DFT results

zirconium diboride (ZrB2) in P6/mmm, No. 191, molybdenum incorporated on the zirconium sublattice (MoZr) by DFT (r2SCAN) (remark: not checked against measurements; may not be converged with the cell's size) => solution energy (against bulk Mo and bulk Zr) 2.57 eV
amorphous carbon-doped silicon oxide (SiCOH) with a methyl/Si molar ratio of unity (represented by Si22C22O33H66), one CO2 molecule, at one cell's lowest site, centred 2.34 Å from the nearest atom of the undisturbed glass, closest contact O to H 2.45 Å by r2SCAN on r2SCAN+rVV10 geometries (remark: not checked against measurements; the glass is a bond-switching model) => solution energy (from the free gas, negative if bound) -0.10 eV
Cu interstitial in a-SrTiO3, charge +2, Fermi level at mid-gap, mean over cells' lowest sites by HSE06 on r2SCAN geometries (remark: not checked against measurements; a learned potential made the glass) => solution energy (against a free Cu atom) -2.73 eV
Rh interstitial in a-Al2O3, charge +1, Fermi level at mid-gap, mean over cells' lowest sites by PBEsol on r2SCAN geometries (remark: not checked against measurements; a learned potential made the glass; this method may prefer other sites) => solution energy (against bulk Rh) 3.03 eV, solution energy (against a free Rh atom) -3.64 eV
TiAlN2 in I41/amd, Si on N's site, an ordered alloy by DFT (r2SCAN) (remark: not checked against measurements) => solution energy (against bulk Si and N2) 8.78 eV
ruthenium aluminide (RuAl) in Pm-3m, No. 221, nickel incorporated on the aluminum sublattice (NiAl) by DFT (r2SCAN) (remark: not checked against measurements) => solution energy (against bulk Ni and bulk Al) 1.95 eV
Co interstitial in a-Al2O3, charge 0, mean over cells' lowest sites by r2SCAN+rVV10 on r2SCAN geometries (remark: not checked against measurements; a learned potential made the glass; the glass settled further in some cells) => solution energy (against bulk Co) 3.05 eV, solution energy (against a free Co atom) -1.84 eV
a-SiN:H with 20 at.% H (Si44N62H26 model), one NO molecule, at one cell's lowest site, centred 1.69 Å from the nearest atom of the undisturbed glass, closest contact N to N 2.11 Å by r2SCAN on r2SCAN+rVV10 geometries (remark: not checked against measurements; the glass is a bond-switching model; the search can miss sites where the gas takes an electron or reacts) => solution energy (from the free gas, negative if bound) 0.39 eV
hydrogenated a-SiC containing 42 atom % H (Si40C44H60 supercell), one NH3 molecule, at one cell's lowest site, centred 2.15 Å from the nearest atom of the undisturbed glass, closest contact H to H 1.98 Å by rev-vdW-DF2 on r2SCAN+rVV10 geometries (remark: not checked against measurements; the glass is a bond-switching model) => solution energy (from the free gas, negative if bound) 0.08 eV
TiSi2 in Fddd, In on Si's site, rich limits set by the pure elements or spontaneous vacancies, ignoring other compounds by optB86b-vdW on r2SCAN geometries (remark: not checked against measurements) => solution energy (Ti-rich, In from bulk In) 0.96 eV, solution energy (Si-rich, In from bulk In) 1.79 eV
an extra Be atom in hydrogenated amorphous silicon carbonitride (SiCN:H) with 39% H, charge +2, Fermi level at mid-gap, mean over cells' lowest sites by DFT (r2SCAN) (remark: not checked against measurements; the glass is a bond-switching model; the glass settled further in some cells) => solution energy (against bulk Be) 2.01 eV, solution energy (against a free Be atom) -1.79 eV
non-crystalline Si4O5N2, one He atom, at one cell's lowest site, centred 2.94 Å from the nearest atom of the undisturbed glass, closest contact He to O 2.94 Å by PBE0-D3(BJ) on r2SCAN+rVV10 geometries (remark: not checked against measurements; a learned potential made the glass) => solution energy (from the free gas, negative if bound) -0.05 eV